- Ni₂PtAu [P4/mmm, tetragonal]: r2SCAN meta-GGA Ni-3d N(EF) per eV per Ni atom 1.34, Pt-5d N(EF) per eV per Pt atom 0.65, Au-5d N(EF) per eV per Au atom 0.12
- KGe₃AsP₂ [Pmc2₁, orthorhombic]: r2SCAN+rVV10 occupied As 4s band center relative to the valence band maximum -10.36 eV, As 4p PDOS per atom integrated over occupied states 3.5, occupied As 4p band center relative to the valence band maximum -2.82 eV, P 3p PDOS per atom integrated over occupied states 3.7, occupied P 3p band center relative to the valence band maximum -2.93 eV
- Sr₂MgZn₂Sn₂(PO₄)₄ [P1, triclinic], Mössbauer hyperfine parameters of 119Sn: r2SCAN meta-GGA average Mössbauer isomer shift (IS) referenced to CaSnO₃ or SnO₂ 3.22 mm/s
- Sr₅Al₅Bi [P-6m2, hexagonal]: r2SCAN meta-GGA wavelength of the dip in R(λ) 550 nm, reflectance at the local minimum of the reflection spectrum 46 %
- CsTl₂AgCl₄ [Cmcm, orthorhombic]: r2SCAN+rVV10 minimum Ag–Cl interatomic distance 2.58 Å, minimum Tl–Cl interatomic distance 3.07 Å, minimum Cs–Cl interatomic distance 3.46 Å
- Ir4GeSi3 [Pm]: r2SCAN meta-GGA minimum Ir–Si interatomic distance 2.39 Å, minimum Ir–Ge interatomic distance 2.46 Å
- TaNi₉In₂ [P4/mmm, tetragonal]: r2SCAN meta-GGA ωp 2.48 eV, square root of the mean-square Fermi velocity 2.24 ×10⁵ m/s, figure of merit ρ0λ 23.3 ×10⁻¹⁶ Ω m², plasma frequency along the direction where it is lowest 2.06 eV, ωp,max 2.67 eV, best-axis ρλ 20.9 ×10⁻¹⁶ Ω m²
- potassium trichlorostannate (KSnCl₃) [R3c, rhombohedral]: r2SCAN+rVV10 average Bader charge of K 0.88 e, average Bader charge of Sn 1.30 e, average Bader charge of Cl -0.72 e